{"compound": "Cu(Mo) Σ11 (113)/[1-10] symmetric tilt grain boundary, fcc Cu host with Mo at the boundary", "system": "Cu substitutional site, 2.2 Å off the boundary plane, 1 solute/0.85 nm²", "method": "DFT (r2SCAN)", "remark": "this method missed its lab check", "E_seg relative to a substitutional site in bulk Cu (negative if bound) [eV]": -0.12}